Computed values

r²SCAN gives Ca₂H₆Hg [I4/mmm] an energy of formation of -0.22 eV/atom. PET-OMAD-S (machine-learned potential) predicts that In₂N₅Sc₂Y [R3m] has an energy of formation of -1.12 eV/atom. LDA gives MoN₂Ti [Pmm2] an energy of formation of -1.52 eV/atom. PBE predicts that HgCuTa2O6 [R32] (remark: doubtful: it includes the strain energy of another functional's geometry) has an energy of formation of -1.83 eV/atom. r²SCAN gives CdO₄Sn₂Zn [P4/mmm] an energy of formation of -0.90 eV/atom. LDA predicts that B₃N₄Sb [Pmm2] (remark: doubtful: it includes the strain energy of another functional's geometry) has an energy of formation of -0.18 eV/atom. PBE gives CoFe₃Pt₂ [P3m1] (remark: doubtful: it includes the strain energy of another functional's geometry) an energy of formation of 0.10 eV/atom. PBE gives S₂YbZn [R-3m] an energy of formation of -1.33 eV/atom.